Computed values

Li2MnSiO4 in Fmm2, #42, +0.5% biaxial strain in the (100) plane
functional: DFT-PBE
total magnetic moment per atom: 0.00 μB/atom

TiGeC2 in P6_3mc, #186, on the lattice of TiSiC2
functional: DFT-PBE
calculated Eg (direct): 1.313 eV

AuAgTe4 in P2/c, #13, -1.5% biaxial strain in the (100) plane
functional: PBE+D3(BJ)
average in-plane stress (tensile positive): -1.188 GPa

CdZnTe2 in P3m1, #156, -3% uniaxial strain along [11-20], other dimensions held
functional: DFT-PBE
remark: without LO-TO splitting
highest Γ-point phonon frequency: 171 cm^-1